Crystal  Symmetry  System  Method  Remark  Result
tetragonal BaPt4B4  No. 87  -  r²SCAN  -  volume 14 Å³ per atom
orthorhombic copper metagermanate  -  zinc at the germanium position (Zn_{Ge}), 1/8 substitution  rVV10  not the ground state  substitution energy 1.8 eV
tetragonal ScAsTe(100) slab  No. 129  7.8 Å thin film  HSE06  doubtful: it includes the strain energy of another functional's geometry  surface energy 0.7 J/m²
tetragonal Sc3Pd12Al  No. 123  neutral aluminum-on-palladium antisite (Al_{Pd}) (site 1 of 5), 32-atom supercell  r²SCAN  -  mean outward shift of the defect site's first shell of neighbours -0.053 Å; largest shift of a host atom 0.094 Å